Simulation summary

Sc₅HfN₆ (C2/m) was studied in DFT-r2SCAN, where its volume-normalised absorption cross-section of a small spherical particle in water over 400–700 nm equals 3.1 μm²/μm³ and its volume-normalised absorption cross-section of a small spherical particle in water over 700–1350 nm equals 26 μm²/μm³.